1. hexagonal InPdTi [P-62m]: r²SCAN near-Fermi-level density of states (DOS, window half-width ≈ 0.2 eV) 0.374 states/eV per atom, electron spin polarization in an energy window around E_F 26.42 %, maximum local spin moment 0.577 Bohr magnetons
2. orthorhombic In2Mg2Ca3 [Immm]: PBEsol near-Fermi-level density of states (DOS, window half-width ≈ 0.2 eV) 0.504 states/eV per atom, isotropic shear modulus μ (Hill approximation) 22.20 GPa, VRH Young's modulus 54.51 GPa, Poisson's ratio (Voigt–Reuss–Hill average) 0.228, longitudinal acoustic velocity (polycrystalline average) 4.324 km/s, v_t (polycrystal) 2.568 km/s
3. BaIr2GaSn [P4/nmm], (100) surface, 4.4 Å film: PBEsol (remark: doubtful) near-Fermi-level density of states (DOS, window half-width ≈ 0.2 eV) 0.458 states/eV per atom
4. hexagonal InAu2La(11-20) surface [P63/mmc], 12.0 Å film: AM05 near-Fermi-level density of states (DOS, window half-width ≈ 0.2 eV) 0.696 states/eV per atom
5. EuRhSi3 [I4mm], (100) surface, 4.2 Å film: HSE06 near-Fermi-level density of states (DOS, window half-width ≈ 0.2 eV) 0.356 states/eV per atom, electron spin polarization in an energy window around E_F 10.68 %, maximum local spin moment 6.914 Bohr magnetons
6. Ti4AlC2S [P-6m2], (11-20) surface, 4.7 Å film: PBEsol near-Fermi-level density of states (DOS, window half-width ≈ 0.2 eV) 0.718 states/eV per atom
7. rhombohedral Sn4AuNi2(11-20) surface [R-3m], 6.3 Å film: HSE06 near-Fermi-level density of states (DOS, window half-width ≈ 0.2 eV) 0.444 states/eV per atom
8. trigonal NiCo3Ru2 [P3m1]: HSE06 (remark: doubtful: the cells may be in different spin or electronic states, so their differences needn't come from the stated change) near-Fermi-level density of states (DOS, window half-width ≈ 0.2 eV) 0.427 states/eV per atom, electron spin polarization in an energy window around E_F -14.49 %
9. Sc2Zn [Pnma], (100) surface, 9.2 Å film: r²SCAN near-Fermi-level density of states (DOS, window half-width ≈ 0.2 eV) 0.804 states/eV per atom
10. tetragonal GaZn4Ca5 [P4/mmm]: HSE06 near-Fermi-level density of states (DOS, window half-width ≈ 0.2 eV) 0.520 states/eV per atom
11. trigonal Zr2YN3(11-20) surface [P-3m1], 9.8 Å film: HSE06 near-Fermi-level density of states (DOS, window half-width ≈ 0.2 eV) 0.225 states/eV per atom
12. tetragonal AlAg7(100) surface [I4/mmm], 6.1 Å film: r²SCAN near-Fermi-level density of states (DOS, window half-width ≈ 0.2 eV) 0.291 states/eV per atom